Simulation summary

gaseous TiEtCl2, name: dichloro(ethyl)titanium by ωB97M-V//ωB97X-D3(BJ) → proportion of Ti 3d character in the vertically ionised molecular orbital 81 %, proportion of Ti 4s character in the vertically ionised molecular orbital 8 %, proportion of the orbital vacated on vertical ionisation lying outside the occupied shells of the free atoms 5 %, RMS radius of the orbital vacated by vertical ionization 1.2 Å
amorphous TiO2 with 4.1×10¹⁴ OH/cm², reaction O-H* + HfCl4 → O-HfCl3* + HCl at a full inhibitor layer of acetylacetone (enol) (bound by Hacac + OH* → C5H7O2* + H2O; 2.0 per nm²), 1.46 nm² cell, gas at 10 Pa by transition-state theory on optB88-vdW//r²SCAN+rVV10 (remark: not checked against measurements; one patch of a glass that a learned potential made; with estimated vibrations) → Arrhenius activation energy for reaction from the adsorbed state (250 °C) 0.70 eV, log10 of the surface reaction rate constant relative to the adsorbed state, k in s⁻¹, T = 250 °C 6.4, log10 of the reverse rate constant in s⁻¹ at 250 °C 8.8, Arrhenius activation energy for desorption of the gaseous product at 250 °C 0.46 eV, log10 k_des (k_des in s⁻¹) for the gaseous product at 250 °C 11.4, log10 γ (γ = reaction probability per collision) at 250 °C 0.0
Si adatom on the Zr-terminated (110) surface of CuAl2-type Zr2Si, ideal cut, lowest-energy termination by RPBE (remark: the same calculation in r2SCAN missed its lab check on pure metals' adatoms; this ideal face wouldn't be stable in equilibrium) → E_m (∥ [001]) 1.00 eV, migration barrier across [001] 1.00 eV
Cu2O(100) with a bridging OH density of 5.6 nm⁻², as a model of the native oxide on Cu, reaction HfCl4 → HfCl3* + Cl* (with one of the surface's OH pulled off it and onto the Hf), 1.43 nm² cell, gas at 10 Pa by transition-state theory on rev-vdW-DF2//r²SCAN+rVV10 (remark: this method missed its lab check on sticking probabilities; a lower path may exist; the product can fall back, so it assumes a further step that takes 1 s) → log10 of the site-normalised net rate (s⁻¹) at 150 °C, parallel reactions not considered 3.6, log10 of the site-normalised net rate (s⁻¹) at 250 °C, parallel reactions not considered 2.0, log10 of the site-normalised net rate (s⁻¹) at 350 °C, parallel reactions not considered -0.2, log10 of the site-normalised net rate (s⁻¹) at 450 °C, parallel reactions not considered -1.9
one Al interstitial in FSG (SiOF) with 7% F, charge +1, mean over cells by r²SCAN+rVV10 on r²SCAN geometries (remark: not checked against measurements; the glass is a bond-switching model) → migration barrier over 10 Å from the lowest-energy site 2.52 eV
ABC-type thermal ALD of IrSi (A = IrCl(CO)3, B = SiH4, C = H2) on Si-terminated IrSi(011) (cell axes b < a < c), doses: 10 Pa for 2 s then 100 Pa for 10 s then 100 Pa for 10 s, with 5 s purges by a mean-field microkinetic model on RPBE//rev-vdW-DF2 (worse than guessing on published processes) (remark: this model missed its lab check; growth from the precursor alone may be false; the model has no sink for the precursor's carbon, so any that stays limits growth; some by-products' volatility is assumed; self-limited growth, off the film's composition) → net GPC (Ir, 300 °C) 5.0 atoms/nm², net GPC (Si, 300 °C) 8.1 atoms/nm²
Al (Fm-3m), (401) surface, unreconstructed, vicinal to (100) by LDA on rescaled PBEsol geometries (remark: not checked against measurements) → workfunction 4.37 eV; vs measured: Al (α-Al, fcc, Fm-3m): work function 4.28 eV
gas-phase dissociative ionization e⁻ + Hdmae → NMe2 + CH2CH2OH⁺ (rearranged) + 2 e⁻, parent molecule: 2-dimethylaminoethanol by ωB97M-V//ωB97X-D3(BJ) → E_th (thermochemical, 0 K) 9.68 eV